DFT (PBE) predicts that the Fe2PdPt(1 1 0) surface in Pmmm, No. 47 (slab thickness = 6.6 Å) has an electron work function of 4.86 eV.
revTPSS gives GaIn5Sb6 in Pm, No. 6 a calculated HOMO-LUMO gap of 0.029 eV.
DFT (PBEsol) predicts that CGe7 in P-43m, No. 215 has an enthalpy of formation of 0.31 eV/atom.
DFT (PBE) gives ordered In0.25Ga0.75Sb0.25P0.75 in R3m, No. 160 an enthalpy of formation of -0.24 eV/atom.
DFT-LDA gives C15 V2Zr in Fd-3m, No. 227 a near-Fermi-level density of states (DOS, window half-width ≈ 0.4 eV) of 1.818 states/eV per atom.
r2SCAN meta-GGA predicts that the CSi3(11-20) surface in P3m1, No. 156 (slab thickness = 8.4 Å) has an E_vac − E_VBM of 4.82 eV.
r2SCAN meta-GGA gives the (110) surface of FeCoNi2 in Pmm2 (4.1 Å film) an electron work function of 4.89 eV.
DFT (PBE) predicts that the (11-20) surface of ilmenite-type LiNbO3 in R-3 (10.4 Å film) has an electron affinity of 3.32 eV. In experiments on LiNbO3 (R3c), the electron affinity is 1.5 eV.